Simulation summary

Formula  Symmetry  Theory  Result
orthorhombic CrRh₆In₅  Cmmm  r2SCAN  occupation n_3d per Cr atom 4.8; centroid of the occupied Cr 3d PDOS (EF = 0) -1.68 eV; occupation n_4d per Rh atom 8.5; centroid of the occupied Rh 4d PDOS (EF = 0) -2.49 eV; occupation n_5s per In atom 1.0; centroid of the occupied In 5s PDOS (EF = 0) -6.87 eV
AgGaSn  Imm2  r2SCAN  occupation n_5s per Sn atom 1.5; centroid of the occupied Sn 5s PDOS (EF = 0) -7.09 eV; occupation n_5p per Sn atom 2.5; centroid of the occupied Sn 5p PDOS (EF = 0) -3.12 eV
orthorhombic RbAgAc₂F₈  Pmmm  r2SCAN  occupation n_4p per Rb atom 5.9; DOS-weighted average of E − E_VBM over occupied Rb 4p states -8.19 eV; occupation n_4d per Ag atom 10; DOS-weighted average of E − E_VBM over occupied Ag 4d states -0.32 eV; occupation n_6d per Ac atom 0.8; DOS-weighted average of E − E_VBM over occupied Ac 6d states -3.64 eV
Co2ScSnO6  R3  r2SCAN+U  occupation n_3d per Co atom 7.1; DOS-weighted average of E − E_VBM over occupied Co 3d states -2.41 eV; occupation n_3d per Sc atom 1.2; DOS-weighted average of E − E_VBM over occupied Sc 3d states -3.28 eV; occupation n_5s per Sn atom 0.6; DOS-weighted average of E − E_VBM over occupied Sn 5s states -6.69 eV